Computed values

iridium (space group Fm$\bar{3}$m), interstitial N ($\mathrm{N_{i}}$) diffusion, p(NH$_{3}$) = p(H$_{2}$) = 1 bar, assuming a dilute solution and no compound formation
functional: r²SCAN+rVV10 + harmonic transition-state theory on rescaled r²SCAN geometries and vibrations
remark: the same calculation in r2SCAN missed its lab check on diffusivities
log₁₀[Φ/(atoms m⁻¹ s⁻¹)] at 100 °C: -55.2
log₁₀[Φ/(atoms m⁻¹ s⁻¹)] at 400 °C: -19.9
log₁₀[Φ/(atoms m⁻¹ s⁻¹)] at 800 °C: -3.4

T-phase (P42/nmc) HfO$_{2}$ (110) film with 6 layers of metal ions and vacuum on both sides, top and bottom surfaces each with 2 O swapped for as many NH per 26 Å², Miller indices of the 3.6 × 3.6 × 5.2 Å cell
functional: one-shot HSE06 on r²SCAN+rVV10 orbitals and geometries
remark: not checked against measurements; it may have no barrier to the lower form; sensitive to the arrangement of H; only metastable; the k-mesh can miss a band edge
EA (bulk band edge, mean of both faces): 0.92 eV

pristine bixbyite-type Y$_{2}$O$_{3}$(111), surface Y atom (bonded to 5 O, and to O of the adsorbate; 1.0 Å below the adsorbate-free surface's top heavy atom; one of 3 alike) beside reacted acetic acid (split into C2H3O2 (on Y) and H (on O)), at a coverage of 0.52/nm²
functional: r²SCAN ΔSCF on r²SCAN+rVV10 geometries
remark: its lab check passed, but had no case like this; other products may be lower; less sure for a transition metal in a compound
Y 3d5/2 chemical shift referenced to the substrate's own Y 3d5/2 line: 0.28 eV
Y 3d5/2 XPS shift due to initial-state effects, measured from the substrate's own peak: 0.18 eV
Y 3d5/2 core-level shift from the substrate line (final-state part only): 0.10 eV

gaseous TaBr2, name: tantalum dibromide
functional: r²SCAN-D4//ωB97X-D3(BJ)
remark: not checked against measurements; a ground state's spin is unsure
vertical ionization potential: 7.85 eV
ionization energy (adiabatic): 7.52 eV
vertical electron affinity: 1.24 eV
EA (adiabatic): 1.39 eV
first VDE of the corresponding monoanion: 1.45 eV

CrB-type niobium monoboride (space group Cmcm), r2SCAN-optimized geometry with lattice parameters c < a < b
functional: HSE06 + Boltzmann transport with a constant mean free path
remark: the same calculation in r2SCAN missed its lab check
ordinary low-field Hall coefficient R$_{H}$ for B ∥ a at 295 K (negative for electrons): -5.57 ×10⁻¹⁰ m³/C
low-field ordinary Hall constant at 295 K for a field applied along the b direction (positive if hole-like): -4.09 ×10⁻¹⁰ m³/C
initial slope dρ_H/dB of the ordinary Hall resistivity at 295 K for B ∥ c (negative if electron-like): -8.57 ×10⁻¹⁰ m³/C
orientation-averaged normal Hall coefficient at 295 K (low field, negative for n-type conduction): -6.07 ×10⁻¹⁰ m³/C

attack of HF(aq) that breaks the Si–N bond of Si(OH)$_{3}$-NHSiH$_{3}$ (a cluster representing silicon nitride), with 3 extra explicit water molecules and 1 M etchant, via an associative route
functional: ωB97M-V/SMD//B3LYP-D4
remark: this method missed its lab check; the change with temperature is unreliable; ωB97M-V's Si-N barriers are far below those from measured etch rates
overall free-energy barrier ΔG‡ (80 °C, largest climb from the reactants or any earlier minimum): 56.9 kJ mol⁻¹
base-10 logarithm of the per-bond Eyring rate in s⁻¹ at 80 °C and an etchant concentration of 1 mol L⁻¹: 4.4

amorphous Ga-Zn mixed oxide with a molar Ga-to-Zn ratio of 1:5, O atom (neighbours Ga at 1.87 Å (which has 4 O), Zn at 1.95 Å (4 O), Zn at 1.97 Å (3 O); 2.95 Å from the defect) at an O vacancy (charge +1; the missing O was bonded to 1 Ga and 2 Zn; nearest metals Zn at 1.5 Å, Zn at 1.8 Å, Ga at 2.9 Å, Zn at 3.0 Å and Zn at 3.5 Å)
functional: HSE06 on r²SCAN geometries
remark: not checked against measurements; a learned potential made the glass; it may ionize in a larger cell; this form is never the stable one in HSE06
¹⁷O isotropic hyperfine coupling constant: -165 MHz
¹⁷O hyperfine principal value (smallest in magnitude): -155 MHz
¹⁷O hyperfine principal value (intermediate in magnitude): -156 MHz
¹⁷O hyperfine coupling A$_{zz}$ (largest-magnitude principal value): -185 MHz

Ru(0001) (clean surface), O atom (in C4CrO4; bonded to C; one of 2 alike) of reacted Cr(CO)6 (split into C4CrO4 (on Ru) and 2 × CO (on Ru)), at a coverage of 0.99/nm²
functional: r²SCAN on r²SCAN+rVV10 geometries
remark: other products may be lower
O Bader charge (ground state): -1.12 e
full span of initial-state O 1s XPS shifts within the set of like atoms (highest − lowest): 0.10 eV